Calculated properties

* second transition state for hydrolysis of the Si–Ge bond in the SiGe cluster model SiH(SiH3)2-GeH3 in water, 3 further explicit waters, in pure water, direct path with no adduct; at this point: H transfer: B3LYP-D4/C-PCM Si-Ge distance (bond to the leaving group) 3.582 Å, magnitude of the imaginary frequency 488 cm-1
* first transition state in the aqueous cleavage of the Si-Ge bond of Si(OSiH3)2(GeH3)-GeH3 (a cluster model of SiGe under its native oxide) by HF2⁻, 3 further explicit waters, etchant at 1 mol/L, associative path; at this point: Si-F forms: B3LYP-D4/C-PCM Si-Ge distance (bond to the leaving group) 2.389 Å, magnitude of the imaginary frequency 66 cm-1, Si-F distance (forming bond) 2.274 Å, angle between the forming bond and the bond to the leaving group 79 degrees
* the transition state in the aqueous oxidation of the Si-Ge bond of SiH2(GeH3)-GeH3 (a cluster model of SiGe) by H2O2 with HCl, 3 further explicit waters, etchant at 1 mol/L, its parts already together, one-step oxidation; at this point: Si-O forms, Ge-O forms, Si-Ge breaks, O-O breaks and H transfer: B3LYP-D4/C-PCM Si-Ge distance (bond to the leaving group) 2.495 Å, magnitude of the imaginary frequency 604 cm-1, Si-O distance (forming bond) 2.165 Å, angle between the forming bond and the bond to the leaving group 69 degrees
* TS2 of the aqueous SiH2(OH)-Ge(GeH3)3 + F⁻ reaction (Si–Ge cleavage, cluster model of SiGe), 3 further explicit waters, etchant at 1 mol/L, associative path; at this point: Si-Ge breaks: B3LYP-D4/C-PCM Si-Ge distance (bond to the leaving group) 2.754 Å, magnitude of the imaginary frequency 62 cm-1
* second intermediate in the aqueous oxidation of the Si-Ge bond of Si(OH)3-GeH3 (a cluster model of SiGe) by peracetic acid, 3 further explicit waters, etchant at 1 mol/L, multistep oxidation; at this point: adduct: B3LYP-D4/C-PCM Si-Ge distance (bond to the leaving group) 2.409 Å
* first intermediate in the aqueous cleavage of the Si-Ge bond of Si(OSiH3)3-GeH3 (a cluster model of SiGe under its native oxide) by HF2⁻, 3 further explicit waters, etchant at 1 mol/L, associative path; at this point: adduct: B3LYP-D4/C-PCM Si-Ge distance (bond to the leaving group) 2.397 Å, Si-F distance (new bond) 1.788 Å, angle between the new bond and the bond to the leaving group 86 degrees
* second intermediate in the aqueous cleavage of the Si-Ge bond of Si(GeH3)(OH)2-GeH3 (a cluster model of SiGe) by HF2⁻ with NH4⁺, 3 further explicit waters, etchant at 1 mol/L, its parts already together, associative path; at this point: with the bond broken and a new group on the center: B3LYP-D4/C-PCM Si-Ge distance (bond to the leaving group) 4.118 Å, Si-F distance (new bond) 1.621 Å, angle between the new bond and the bond to the leaving group 152 degrees
* first reaction intermediate formed when HF breaks the Si-Ge bond of SiH2(GeH3)-GeH3 (a model cluster for SiGe) in water, 3 further explicit waters, etchant at 1 mol/L, associative path; at this point: adduct: B3LYP-D4/C-PCM Si-Ge distance (bond to the leaving group) 2.397 Å, Si-F distance (new bond) 1.866 Å, angle between the new bond and the bond to the leaving group 91 degrees
* first transition state along the H3PO4-mediated Si–Ge hydrolysis pathway of an aqueous Si(GeH3)(OH)2-GeH3 cluster representing SiGe, 3 further explicit waters, etchant at 1 mol/L, associative path; at this point: Si-O forms: B3LYP-D4/C-PCM Si-Ge distance (bond to the leaving group) 2.469 Å, magnitude of the imaginary frequency 50 cm-1, Si-O distance (forming bond) 2.149 Å, angle between the forming bond and the bond to the leaving group 178 degrees
* third transition state in the aqueous cleavage of the Si-Ge bond of SiH(GeH3)(OH)-GeH3 (a cluster model of SiGe) by F⁻, 3 further explicit waters, etchant at 1 mol/L, associative path; at this point: H transfer: B3LYP-D4/C-PCM Si-Ge distance (bond to the leaving group) 4.127 Å, magnitude of the imaginary frequency 1177 cm-1
* first transition state along the NH3-mediated Si–Ge hydrolysis pathway of an aqueous Si(GeH3)(OH)2-GeH3 cluster representing SiGe, 3 further explicit waters, etchant at 1 mol/L, associative path; at this point: Si-O forms: B3LYP-D4/C-PCM Si-Ge distance (bond to the leaving group) 2.406 Å, magnitude of the imaginary frequency 86 cm-1, Si-O distance (forming bond) 2.121 Å, angle between the forming bond and the bond to the leaving group 85 degrees
* second intermediate in the aqueous cleavage of the Si-Ge bond of Si(OSiH3)3-GeH3 (a cluster model of SiGe under its native oxide) by F⁻, 3 further explicit waters, etchant at 1 mol/L, associative path; at this point: with the bond broken and a new group on the center: B3LYP-D4/C-PCM Si-Ge distance (bond to the leaving group) 4.129 Å, Si-F distance (new bond) 1.608 Å, angle between the new bond and the bond to the leaving group 168 degrees
* third transition state in the aqueous cleavage of the Si-Ge bond of SiH2(GeH3)-GeH3 (a cluster model of SiGe) by HF with acetic acid, 3 further explicit waters, etchant at 1 mol/L, its parts already together, associative path; at this point: H transfer: B3LYP-D4/C-PCM Si-Ge distance (bond to the leaving group) 3.618 Å, magnitude of the imaginary frequency 691 cm-1
* second transition state (TS2) on the pathway in which HF2⁻ attacks SiH2(OH)-Ge(GeH3)3 (a cluster representing SiGe) in water and breaks its Si–Ge bond, 3 further explicit waters, etchant at 1 mol/L, associative path; at this point: Si-Ge breaks: B3LYP-D4/C-PCM (remark: the vibrations don't confirm a saddle) Si-Ge distance (bond to the leaving group) 3.068 Å, magnitude of the imaginary frequency 19 cm-1
* first reaction intermediate formed when HF breaks the Si-Ge bond of SiH(SiH3)2-GeH3 (a model cluster for SiGe) in water, 3 further explicit waters, etchant at 1 mol/L, associative path; at this point: adduct: B3LYP-D4/C-PCM Si-Ge distance (bond to the leaving group) 2.579 Å, Si-F distance (new bond) 1.871 Å, angle between the new bond and the bond to the leaving group 176 degrees
* TS2 for cleavage of the Si–Ge bond of the SiGe model cluster Si(SiH3)2(OH)-GeH3 by HF in water, 3 further explicit waters, etchant at 1 mol/L, associative path; at this point: Si-Ge breaks: B3LYP-D4/C-PCM Si-Ge distance (bond to the leaving group) 3.578 Å, magnitude of the imaginary frequency 42 cm-1